Simulation summary

RhSmSe in F-43m, #216 by PBE (remark: 4f levels left out) => calculated band gap 0.00 eV
NpAsTe in P21/m, #11 by r2SCAN => largest atomic moment 3.72 μB, magnetisation 0.00 T, size of the spin polarisation at Fermi level 0.0 %, lead of parallel spins over the best other order -177 meV per magnetic atom
MgP4 in C2/c, #15 by r2SCAN => electronic permittivity by r2SCAN 9.15
BiSrO2Cl in Cmcm, #63 by HSE06+D3 => net moment 0.00 μB per atom